DFT results

formula & system & functional & remark & Al 2p3/2 core-level shift with respect to the substrate line [eV] \\
\hline
AlN(10-10), with one F on each top Al and one H on each top N & surface Al atom (bonded to F and 3 N, and to N of the adsorbate; 1.2 Å below the adsorbate-free surface's top heavy atom) beside intact adsorbed Hf(NMe2)4, coverage 1.08 × 10¹⁴ cm⁻² & HSE06 ΔSCF on r²SCAN+rVV10 geometries & its lab check passed, but had no case like this & 0.80 \\
am-Al$_{2}$O$_{3}$ with a surface OH concentration of 7.2 per nm² & surface Al atom (bonded to 4 O; 3.0 Å below the adsorbate-free surface's top heavy atom) beside reacted Zr(NEtMe)4 (turned into C12H33N4Zr (with H from the slab, on O)), coverage 0.45 × 10¹⁴ cm⁻² & HSE06 ΔSCF on r²SCAN+rVV10 geometries & its lab check passed, but had no case like this; one small patch, and a learned potential made the glass; the surface is metastable, as it has a lower form; other products may be lower & 0.10 \\